First-principles data

monoclinic Cu$_{2}$Ga$_{2}$Se$_{3}$S in C2, monoclinic | r2SCAN meta-GGA | density-of-states mass of conduction electrons: 0.11 mₑ | effective DOS N$_{c}$ (T = 300 K): 9e+17 cm^-3 | energy distance from the lowest conduction band to the next: 1.38 eV | m$_{h}$*: 0.63 mₑ | m$_{dh}$*: 0.77 mₑ | effective valence band density of states (300 K): 1.7e+19 cm^-3